orthorhombic ordered Ta1.5Nb2.5Pt [Amm2], [010]–[100] shear strain: +2.4%; DFT-PBEsol; calculated band-gap energy: 0.00 eV
1T-VSe2, under uniaxial strain of +1% in the [0001] direction; HSE12s; calculated band-gap energy: 0.00 eV
trigonal Cs1 F6 Li1 Zr1 [P312]; DFT-HSE06; calculated band-gap energy: 9.16 eV
Ti3WAl4 [C2/m]; DFT-HSE06; calculated band-gap energy: 0.00 eV
tetragonal Be1 Mg3 Te4 [I-42m]; B3LYP+SOC; calculated band-gap energy: 3.48 eV
hexagonal N6 Nb5 Zr1 [P-6m2]; DFT-HSE06; calculated band-gap energy: 0.00 eV
orthorhombic B1 Se1 [Fmm2]; rev-vdW-DF2; calculated band-gap energy: 1.76 eV
SrAl2C2 [P-3m1], +2.4% biaxial strain in the (0001) plane, other dimensions held; DFT-PBEsol; calculated band-gap energy: 0.40 eV
tetragonal As7 Ga5 In2 [I-4m2]; DFT-r2SCAN; calculated band-gap energy: 0.53 eV
cubic Bi1 Co4 In4 Sb3 [P-43m], under uniaxial strain of -1% in the [110] direction; DFT-r2SCAN; calculated band-gap energy: 0.00 eV
L12 TiIr3; SCAN+rVV10; calculated band-gap energy: 0.00 eV
TiIr2Ga [Fm-3m], on the lattice of MnIr2Ga; DFT-PBEsol; calculated band-gap energy: 0.00 eV